Calculated properties

ZrO2 (Pca2₁) doped with Ti at 12.5% of the cation sublattice ((111) layer biaxially strained by 0%, one Zr28Ti4O64 quasirandom cell, no configurational averaging) was studied in r2SCAN+rVV10, where its half the trace of the in-plane stress tensor (tensile positive) equals -0.4 GPa.

Within r2SCAN+rVV10, the tetragonal polymorph of HfO2 (P42/nmc) with 6.25% of its cation sites taken by Al and 6.25% by Nb (film constrained in plane to the (001) net of the polar phase, biaxially strained by 0%, own lowest-energy orientation, alloy modeled by one Hf28Al2Nb2O64 SQS) (remark: the tetragonal cell is distorted, and is tetragonal only on average) is found to have a half the trace of the in-plane stress tensor (tensile positive) of -1.6 GPa.